formula; symmetry; method; result
MgFeV(P2O7)2; P1; r2SCAN+U; "shear elastic modulus 44.6 GPa; Young's modulus of elasticity 111 GPa; Poisson's ratio ν 0.24; ρ 3.06 g/cm3; modulus of hydrostatic compression 65.7 GPa; universal anisotropy index (5G_V/G_R + K_V/K_R − 6) 0.71"
La₄Co₃Cu; Pmm2, #25; r2SCAN; "mean Bader basin volume V_Bader of La 25.0 Å3; mean Bader basin volume V_Bader of Co 20.8 Å3; mean Bader basin volume V_Bader of Cu 21.0 Å3"
CaInAl; Pnma, #62; r2SCAN; "elastic stiffness C11 77.4 GPa; elastic stiffness C12 23.8 GPa; elastic stiffness C13 29.9 GPa; elastic stiffness C22 93.2 GPa; elastic stiffness C23 40.7 GPa; elastic stiffness C33 87.1 GPa"
CrNi₅As; P4/mmm, #123; r2SCAN; "magnetic polarization J 0.43 T; DOS spin polarization at E_F 86 %"